SrMgP3O2N5 (P21/c); DFT (r2SCAN); root-mean-square displacement of nitrogen atoms along a at 298 K: 0.073 Å; root mean square displacement (RMSD) of N along the crystallographic b axis at 298 K: 0.078 Å; √⟨u_c²⟩ of N at 298 K: 0.078 Å
Ba2PtZrO6 (Fm-3m), electrons; HSE06 with spin–orbit coupling; thermoelectric power (TEP) at 900 K with doping of 1e+18 per cubic centimetre: -725 uV/K; thermoelectric power (TEP) at 900 K with doping of 1e+19 per cubic centimetre: -526 uV/K; thermoelectric power (TEP) at 900 K with doping of 1e+20 per cubic centimetre: -328 uV/K; thermoelectric power (TEP) at 900 K with doping of 1e+21 per cubic centimetre: -135 uV/K
WN2 (Fd-3m), electrons; r2SCAN with spin–orbit coupling (remark: The undoped crystal's own electrons and holes change the coefficient by 10 μV/K or more up to 10¹⁸ per cm³ at 900 K, and the second set's often at heavier doping and lower temperature too. Those values hang on the gap, and on giving electrons and holes the same relaxation time. r2SCAN usually makes a gap too narrow. HSE06 gives these bands a gap of 1.36 eV); thermoelectric power (TEP) at 300 K with doping of 1e+18 per cubic centimetre: -361 uV/K; thermoelectric power (TEP) at 300 K with doping of 1e+19 per cubic centimetre: -176 uV/K; thermoelectric power (TEP) at 300 K with doping of 1e+20 per cubic centimetre: -54 uV/K
Sc$_3$PtZn$_2$ (P$\bar{3}$m1); DFT (r2SCAN); electron-phonon resistivity at 300 K: 41.0 uOhm cm
Y3SbO7 (Cmcm); hybrid DFT (HSE06); optical permittivity ε$_{opt}$: 3.74; index of refraction: 1.93; optical birefringence: 0.007; sub-bandgap reflectance: 0.101; optical polarizability: 16.6 Å³ per formula unit
Ga$_3$AsSe$_3$ (Cm), at T = 600 K; r2SCAN+rVV10; frequency at 50% cumulative lattice thermal conductivity for 100 nm grains: 56 cm⁻¹; frequency at 90% cumulative lattice thermal conductivity for 100 nm grains: 102 cm⁻¹
yttrium dicarbide (C2/m); DFT (r2SCAN); wavenumber shift per unit pressure of the highest-lying mode: 1.6 cm-1/GPa; −∂ln ν/∂ln V for the topmost phonon mode: 0.11; minimum mode Grüneisen parameter for frequencies at or above 50 cm-1: 0.0; bulk modulus B: 119 GPa
IrSiSe (P2$_1$/c), at T = 600 K; DFT (r2SCAN); frequency at 50% cumulative lattice thermal conductivity for 100 nm grains: 81 cm⁻¹; frequency at 90% cumulative lattice thermal conductivity for 100 nm grains: 145 cm⁻¹